{"compound": "α-Al2O3", "space_group": "R-3c", "system": "C on O's site next to interstitial H, in its lowest form at each charge", "method": "hybrid DFT (HSE06)", "remark": "not checked against measurements", "change in formation energy at a hydrostatic volume change of -1.5% (charge +1, Fermi level at the valence band top) [meV]": 175, "change in formation energy at a hydrostatic volume change of +1.5% (charge +1, Fermi level at the valence band top) [meV]": -175, "change in formation energy at -2% biaxial strain in the (001) plane (charge +1, Fermi level at the valence band top) [meV]": 467, "change in formation energy at +2% biaxial strain in the (001) plane (charge +1, Fermi level at the valence band top) [meV]": -264, "change in formation energy at -1% strain under uniaxial stress along [100] in the most favourable orientation (charge +1, Fermi level at the valence band top) [meV]": 66, "change in formation energy at +1% strain under uniaxial stress along [100] in the most favourable orientation (charge +1, Fermi level at the valence band top) [meV]": -66}
{"compound": "InGaZnO4 (amorphous)", "system": "O atom (bonded to 1 Ga and 2 Zn; 3.01 Å from the defect) at an O vacancy holding two H (charge 0; as two H on metals; the missing O was bonded to 1 In, 1 Ga and 1 Zn; nearest metals Ga at 1.8 Å, Zn at 2.2 Å, In at 2.3 Å, Zn at 2.8 Å and Ga at 3.6 Å)", "method": "HSE06 on r2SCAN geometries", "remark": "such values missed their lab check; a learned potential made the glass; includes a lasting rearrangement of the glass", "quadrupole coupling C_Q of ¹⁷O [MHz]": 4.83}